First-principles data

Crystal & Theory & Valence offset (film less substrate) [eV] & Conduction offset (film less substrate) [eV] \\
\hline
cubic In$_2$O$_3$(100)/tetragonal Ca$_2$ZnN$_2$(001) heterostructure & r2SCAN+rVV10 with HSE06 band edges & -3.02 & -2.01 \\
cubic TiCoSb(110)/cubic InP(110) heterostructure & r2SCAN+rVV10 with HSE06 band edges & 0.579 & 0.597 \\
P21/c SrNb2O6(010) on F-43m YNiSb(110) & r2SCAN+rVV10 with HSE06 band edges & -4.02 & 0.0889 \\
monoclinic CaGa$_4$O$_7$(110)/rhombohedral Ba$_3$As$_2$O$_8$(0001) heterostructure & r2SCAN+rVV10 with HSE06 band edges & -0.0640 & -1.85 \\
R-3c RhF3(11-20) on P21/c ZrO2(110) & r2SCAN+rVV10 with HSE06 band edges & 0.248 & -1.75 \\
P-3m1 MgBe2N2(0001) on P63/mmc MoTe2(0001) & r2SCAN+rVV10 with HSE06 band edges & -0.634 & 3.58 \\
cubic La$_2$O$_3$(110)/cubic GaP(110) heterostructure & r2SCAN+rVV10 with HSE06 band edges & -2.54 & 0.158 \\
cubic CaS(100)/tetragonal Th$_2$N$_2$Te(101) heterostructure, fit 2 & r2SCAN+rVV10 with HSE06 band edges & -1.38 & -0.0314 \\
P-3m1 SnS2(0001) on Fm-3m SrSe(100) & r2SCAN+rVV10 with HSE06 band edges & -1.81 & -2.47 \\
trigonal Ge$_2$Sb$_2$Te$_5$(0001)/rhombohedral Sb$_2$Te$_3$(0001) heterostructure & r2SCAN+rVV10 with HSE06 band edges & 0.0658 & 0.187 \\
C2/c LuNbO4(010) on P63mc CdS(11-20) & r2SCAN+rVV10 with HSE06 band edges & -1.94 & 1.07 \\
cubic CdS(110)/orthorhombic Ba$_2$PdF$_6$(100) heterostructure & r2SCAN+rVV10 with HSE06 band edges & 1.93 & 0.0135 \\
cubic IrAs$_3$(100)/cubic SrTiO$_3$(100) heterostructure & r2SCAN+rVV10 with HSE06 band edges & 3.15 & 0.542 \\
Cmcm InI(010) on P3221 SiO2(01-11) & r2SCAN+rVV10 with HSE06 band edges & 4.20 & -2.25 \\
hexagonal PbI$_2$(0001) [4H polytype]/orthorhombic Ba$_3$P$_4$(010) heterostructure & r2SCAN+rVV10 with HSE06 band edges & -1.76 & -0.635 \\
Pm-3m CsAu(110) on Pm-3m RbAu(110) & r2SCAN+rVV10 with HSE06 band edges & -0.623 & 0.267 \\
cubic BaZrO$_3$(100)/tetragonal PbF$_4$(001) heterostructure & r2SCAN+rVV10 with HSE06 band edges & 2.72 & 3.64 \\
trigonal Se(10$\bar{1}$0)/hexagonal CdS(10$\bar{1}$0) heterostructure & r2SCAN+rVV10 with HSE06 band edges & 0.948 & 0.331 \\
tetragonal InGaAs$_2$(100) [zincblende (110)]/tetragonal BaTiO$_3$(100) heterostructure & r2SCAN+rVV10 with HSE06 band edges & 2.56 & -0.166 \\
cubic MgRh$_2$O$_4$(100)/cubic MgO(100) heterostructure & r2SCAN+rVV10 with HSE06 band edges & 0.457 & -3.12 \\
orthorhombic GeSe(100)/tetragonal CdAs$_2$(110) heterostructure & r2SCAN+rVV10 with HSE06 band edges & 0.100 & 0.523 \\
Fm-3m PbSe(100) on Ibam Ba2ZnAs2(010) & r2SCAN+rVV10 with HSE06 band edges & -0.223 & -1.03 \\
Fm-3m Cs2SnCl6(111) on P63mc InN(0001)A & r2SCAN+rVV10 with HSE06 band edges & -2.01 & 1.22 \\
orthorhombic As$_2$O$_5$(101)/trigonal SrGeTeO$_6$(0001) heterostructure & r2SCAN+rVV10 with HSE06 band edges & -0.142 & -1.60 \\
I4/mcm Ba3SiO5(112) on Pnnm InS(100) & r2SCAN+rVV10 with HSE06 band edges & 1.32 & 4.37 \\
cubic ThNiSn(100)/hexagonal CdS(10$\bar{1}$0) heterostructure, fit 2 & r2SCAN+rVV10 with HSE06 band edges & 1.76 & -0.196 \\
R-3m RbLuS2(0001) on I-42d CuGaSe2(101) & r2SCAN+rVV10 with HSE06 band edges & 1.38 & 3.25 \\
Pa-3 PtP2(100) on P-4m2 InGaAs2(100) [zincblende (110)], fit 4 & r2SCAN+rVV10 with HSE06 band edges & -0.463 & 0.735 \\
tetragonal Bi$_2$O$_2$Se(101)/cubic CaF$_2$(111) heterostructure & r2SCAN+rVV10 with HSE06 band edges & 4.97 & -3.58 \\
R-3m SrCN2(11-20) on R-3c Al2O3(01-12) & r2SCAN+rVV10 with HSE06 band edges & 0.703 & -3.08 \\
orthorhombic Cu$_3$AsS$_4$(010)/orthorhombic GeSe(100) heterostructure & r2SCAN+rVV10 with HSE06 band edges & -0.307 & -0.669 \\
P-421m BaS3(100) on Fm-3m Rb2TeCl6(111) & r2SCAN+rVV10 with HSE06 band edges & 1.65 & 1.03 \\